With r2SCAN+SOC, we obtain for Fe2Rh3Al (Cmmm) an anisotropy constant K of 0.30 MJ/m³, an E_MAE of 0.074 meV per magnetic atom, a μ₀H_K of 0.58 T, a dimensionless magnetic hardness (κ) of 0.47 and a theoretical maximum energy product of 327 kJ/m³.

With r2SCAN+SOC, we obtain for MnFeRhSi (F-43m) an anisotropy constant K of -0.69 MJ/m³ and an E_MAE of -0.11 meV per magnetic atom.

With r2SCAN+SOC, we obtain for CaFe2Si2 (I4/mmm) an anisotropy constant K of 0.29 MJ/m³ and an E_MAE of 0.071 meV per magnetic atom.

Calculations on CrFe2B4 (Immm) with r2SCAN+SOC yield an anisotropy constant K of 0.084 MJ/m³ and an E_MAE of 0.0097 meV per magnetic atom.

Calculations on TiFe14Ge (Cmmm) with r2SCAN+SOC yield an anisotropy constant K of 0.24 MJ/m³, an E_MAE of 0.021 meV per magnetic atom, a μ₀H_K of 0.29 T, a dimensionless magnetic hardness (κ) of 0.27 and a theoretical maximum energy product of 412 kJ/m³.

Calculations on Y2Co3Ni (R-3m) with r2SCAN+SOC yield an anisotropy constant K of 0.30 MJ/m³, an E_MAE of 0.058 meV per magnetic atom, a μ₀H_K of 1.9 T, a dimensionless magnetic hardness (κ) of 1.59 and a theoretical maximum energy product of 30 kJ/m³.

With r2SCAN+SOC, we obtain for HfMn2Al5 (I4/mmm) an anisotropy constant K of -0.42 MJ/m³ and an E_MAE of -0.16 meV per magnetic atom.

Calculations on Nb2VSe2S4 (P3m1) with r2SCAN+SOC yield an anisotropy constant K of -1.36 MJ/m³ and an E_MAE of -0.53 meV per magnetic atom.

With r2SCAN+SOC, we obtain for NiRh6Pt5 (Immm) an anisotropy constant K of 1.69 MJ/m³, an E_MAE of 1.8 meV per magnetic atom, a μ₀H_K of 12 T, a dimensionless magnetic hardness (κ) of 4.16 and a theoretical maximum energy product of 24 kJ/m³.

Calculations on CuFeSe4 (P21/c) with r2SCAN+SOC yield an anisotropy constant K of 0.46 MJ/m³ and an E_MAE of 0.33 meV per magnetic atom.

Calculations on TiVSe2I2 (Imm2) with r2SCAN+SOC yield an anisotropy constant K of 0.18 MJ/m³, an E_MAE of 0.090 meV per magnetic atom, a μ₀H_K of 2.1 T, a dimensionless magnetic hardness (κ) of 2.17 and a theoretical maximum energy product of 10 kJ/m³.

With r2SCAN+SOC, we obtain for MnPt2Sn4 (R-3m) an anisotropy constant K of -0.087 MJ/m³ and an E_MAE of -0.082 meV per magnetic atom.

With r2SCAN+SOC, we obtain for Cs4RhO5 (I4) an anisotropy constant K of -0.039 MJ/m³ and an E_MAE of -0.056 meV per magnetic atom.

With r2SCAN+SOC, we obtain for Sr2CaNi9 (R-3m) an anisotropy constant K of 0.18 MJ/m³, an E_MAE of 0.025 meV per magnetic atom, a μ₀H_K of 2.2 T, a dimensionless magnetic hardness (κ) of 2.34 and a theoretical maximum energy product of 8 kJ/m³.

With r2SCAN+SOC, we obtain for TiVSn (I4/mmm) an anisotropy constant K of 0.15 MJ/m³ and an E_MAE of 0.050 meV per magnetic atom.

With r2SCAN+SOC, we obtain for Cr3Ga (Pm-3n) an anisotropy constant K of 0.31 MJ/m³ and an E_MAE of 0.037 meV per magnetic atom.

With r2SCAN+SOC, we obtain for KFeAuI5 (C2/c) an anisotropy constant K of 0.19 MJ/m³ and an E_MAE of 0.38 meV per magnetic atom.

With r2SCAN+SOC, we obtain for Mn4CuAlC2 (P-6m2) an anisotropy constant K of 0.037 MJ/m³ and an E_MAE of 0.0052 meV per magnetic atom.

Calculations on EuMgF4 (Cmcm) with r2SCAN+SOC yield an anisotropy constant K of 0.14 MJ/m³ and an E_MAE of 0.071 meV per magnetic atom.

Calculations on FePd3Pt12 (P4/mmm) with r2SCAN+SOC yield an anisotropy constant K of -0.86 MJ/m³ and an E_MAE of -1.3 meV per magnetic atom.

Calculations on MnAg4Au4 (I4/mmm) with r2SCAN+SOC yield an anisotropy constant K of 0.27 MJ/m³ and an E_MAE of 0.27 meV per magnetic atom.

With r2SCAN+SOC, we obtain for FeCo3 (Immm) an anisotropy constant K of 0.16 MJ/m³, an E_MAE of 0.011 meV per magnetic atom, a μ₀H_K of 0.18 T and a theoretical maximum energy product of 289 kJ/m³.

With r2SCAN+SOC, we obtain for Li2FeGaO4 (P2/m) an anisotropy constant K of 0.22 MJ/m³ and an E_MAE of 0.10 meV per magnetic atom.

With r2SCAN+SOC, we obtain for Sc2FeAuC (P4/mmm) an anisotropy constant K of -2.04 MJ/m³ and an E_MAE of -0.99 meV per magnetic atom.

With r2SCAN+SOC, we obtain for FePd8Ga2 (C2/m) an anisotropy constant K of 0.019 MJ/m³ and an E_MAE of 0.019 meV per magnetic atom.

Calculations on Fe2Ni3Pd4 (C2/m) with r2SCAN+SOC yield an anisotropy constant K of 0.31 MJ/m³, an E_MAE of 0.045 meV per magnetic atom, a μ₀H_K of 0.79 T, a dimensionless magnetic hardness (κ) of 0.63 and a theoretical maximum energy product of 195 kJ/m³.

With r2SCAN+SOC, we obtain for CoNi2ZnN (P4/mmm) an anisotropy constant K of 0.17 MJ/m³, an E_MAE of 0.056 meV per magnetic atom and a μ₀H_K of 1.1 T.

With r2SCAN+SOC, we obtain for Fe3Rh2 (P4/mmm) an anisotropy constant K of -0.19 MJ/m³ and an E_MAE of -0.026 meV per magnetic atom.

With r2SCAN+SOC, we obtain for Fe5Al2 (R-3m) an anisotropy constant K of 1.30 MJ/m³, an E_MAE of 0.14 meV per magnetic atom, a μ₀H_K of 2.0 T, a dimensionless magnetic hardness (κ) of 0.77 and a theoretical maximum energy product of 547 kJ/m³.

With r2SCAN+SOC, we obtain for Cs4CrS4 (P42/nmc) an anisotropy constant K of -0.0074 MJ/m³ and an E_MAE of -0.015 meV per magnetic atom.

Calculations on Rb2GdInO4 (P-3m1) with r2SCAN+SOC yield an anisotropy constant K of 0.037 MJ/m³ and an E_MAE of 0.030 meV per magnetic atom.

Calculations on BaFe4Sb2O12 (I4/m) with r2SCAN+SOC yield an anisotropy constant K of 0.18 MJ/m³ and an E_MAE of 0.066 meV per magnetic atom.